We ran r2SCAN+rVV10 on a C atom (bonded to 3 H and Si; one of 5 alike) of intact adsorbed SiMe3(NHSiMe3) on clean (001) face of HfO2 in the monoclinic phase (surface coverage 0.95 nm⁻²) (remark: the surface is metastable, as it has a lower form; at best metastable, as a reacted form is lower; a bond of the surface opens) and found that its bond length C-H is 1.09 Å, its bond length C-Si is 1.87 Å and its height above the adsorbate-free surface's top heavy atom is 4.8 Å.